SrF2(111)/1L-SnS2 interface by r2SCAN+rVV10 (remark: an idealized interface; this method failed its lab check) => relaxed-ion inverse interface capacitance 6.2 m²/F, relaxed-ion interfacial contribution to the equivalent oxide thickness 2.1 Å
trigonal La2O3(01-11) (distorted by relaxation)/FeCo(110) interface by r2SCAN+rVV10 (remark: an idealized interface; this method failed its lab check) => relaxed-ion inverse interface capacitance 0.0 m²/F, relaxed-ion interfacial contribution to the equivalent oxide thickness 0.0 Å
Fm-3m SrF2(111) on monolayer ZrS2 by r2SCAN+rVV10 (remark: an idealized interface; this method failed its lab check) => relaxed-ion inverse interface capacitance 5.7 m²/F, relaxed-ion interfacial contribution to the equivalent oxide thickness 2.0 Å
CaF2(110)/ZrN(100) interface by r2SCAN+rVV10 (remark: carriers leaked into the film; an idealized interface; this method failed its lab check) => relaxed-ion inverse interface capacitance -0.1 m²/F, relaxed-ion interfacial contribution to the equivalent oxide thickness 0.0 Å
AlN(10-10)/Fe(110) interface by r2SCAN+rVV10 (remark: an idealized interface; this method failed its lab check) => relaxed-ion inverse interface capacitance -1.3 m²/F, relaxed-ion interfacial contribution to the equivalent oxide thickness -0.5 Å
Fd-3m MgAl2O4(100) on P-6m2 WC(10-10) by r2SCAN+rVV10 (remark: an idealized interface; this method failed its lab check) => relaxed-ion inverse interface capacitance 0.7 m²/F, relaxed-ion interfacial contribution to the equivalent oxide thickness 0.2 Å
SrF2(110)/FeCo(110) interface by r2SCAN+rVV10 (remark: an idealized interface; this method failed its lab check) => relaxed-ion inverse interface capacitance -2.9 m²/F, relaxed-ion interfacial contribution to the equivalent oxide thickness -1.0 Å
Ge3N4/Ge(100) interface, slab 1 of 3 by r2SCAN+rVV10 (remark: an idealized interface; not checked against measurements) => relaxed-ion inverse interface capacitance 0.9 m²/F, relaxed-ion interfacial contribution to the equivalent oxide thickness 0.3 Å
LaOBr(001)/Ir(100) interface by r2SCAN+rVV10 (remark: an idealized interface; this method failed its lab check) => relaxed-ion inverse interface capacitance -0.5 m²/F, relaxed-ion interfacial contribution to the equivalent oxide thickness -0.2 Å
tetragonal HfO2(101)/1L-HfS2 interface by r2SCAN+rVV10 (remark: it rests on a soft mode; an idealized interface; this method failed its lab check) => relaxed-ion inverse interface capacitance 5.3 m²/F, relaxed-ion interfacial contribution to the equivalent oxide thickness 1.8 Å
LaOF(001)/SrRuO3(010) interface by r2SCAN+rVV10 (remark: an idealized interface; this method failed its lab check) => relaxed-ion inverse interface capacitance -0.3 m²/F, relaxed-ion interfacial contribution to the equivalent oxide thickness -0.1 Å
trigonal SiO2(10-10)/tetragonal MoO2(100) interface by r2SCAN+rVV10 (remark: an idealized interface; this method failed its lab check) => relaxed-ion inverse interface capacitance -0.3 m²/F, relaxed-ion interfacial contribution to the equivalent oxide thickness -0.1 Å
LaOF(001)/Pd(100) interface by r2SCAN+rVV10 (remark: an idealized interface; this method failed its lab check) => relaxed-ion inverse interface capacitance -0.2 m²/F, relaxed-ion interfacial contribution to the equivalent oxide thickness -0.1 Å
Pm-3m LaAlO3(110), distorted by relaxation, on P42/mnm IrO2(100) by r2SCAN+rVV10 (remark: an idealized interface; this method failed its lab check) => relaxed-ion inverse interface capacitance 1.7 m²/F, relaxed-ion interfacial contribution to the equivalent oxide thickness 0.6 Å
R-3c Ga2O3(01-12) on Im-3m Nb(100) by r2SCAN+rVV10 (remark: carriers leaked into the film; an idealized interface; this method failed its lab check) => relaxed-ion inverse interface capacitance -1.4 m²/F, relaxed-ion interfacial contribution to the equivalent oxide thickness -0.5 Å
P4/nmm LaOF(101) on Im-3m W(110) by r2SCAN+rVV10 (remark: an idealized interface; this method failed its lab check) => relaxed-ion inverse interface capacitance -0.9 m²/F, relaxed-ion interfacial contribution to the equivalent oxide thickness -0.3 Å